Simulation summary

Pt(111) on TiO2(101) (anatase structure); r2SCAN+rVV10; interfacial spacing d 2.07 angstrom